Calculated properties

At the r2SCAN+rVV10 level, the ligand transfer F* + Al(CH3)3 → CH3* + AlF(CH3)2, which hands CH3 to a top Ga atom (originally bonded to 3 F and 2 O) on fluorinated β-Ga2O3(010) with 11.6 F/nm² (simulation cell with a 1.37 nm² cross-section parallel to the surface) (remark: the saddle may be that of another motion; the surface is metastable, as it has a lower form) shows a C-Ga distance at the transition state (a bond that the reaction forms) of 1.94 Å, a Al-F distance at the transition state (a bond that the reaction forms) of 2.75 Å, a Al-C distance at the transition state (a bond that the reaction breaks) of 2.94 Å, a F-Ga distance at the transition state (a bond that the reaction breaks, shorter of two) of 1.93 Å, a F-Ga distance at the transition state (a bond that the reaction breaks, longer of two) of 2.01 Å and a lower bound on the transition state's imaginary frequency of 53 cm-1.